First-principles data

compound & space group & theory & remark & heat of formation [eV per atom] \\
\hline
Au$_3$Sb & Pmm2, no. 25 & r²SCAN & doubtful: it includes the strain energy of another functional's geometry & 0.13 \\
Zr$_3$C$_2$ & P6$_3$/mmc, no. 194 & DFT-LDA & doubtful: it includes the strain energy of another functional's geometry & -0.76 \\
Li$_4$Fe$_4$As$_3$Bi & P4mm, no. 99 & GGA-PBEsol & - & -0.32 \\
SrAu5 & P6/mmm & PET-OMAD-S (machine-learned potential) & - & -0.43 \\
K$_2$Nb$_2$O$_3$Se$_3$ & R3m, no. 160 & SevenNet-l3i5 (machine-learned potential) & - & -1.48 \\
Mo$_5$Cr$_2$ & Fmmm, no. 69 & GGA-PBEsol & - & 0.08 \\
LuVCd & Fmm2 & GGA-PBE & doubtful: it includes the strain energy of another functional's geometry & 0.13 \\
SrPbAsI & R3m, no. 160 & rev-vdW-DF2 & - & -1.12 \\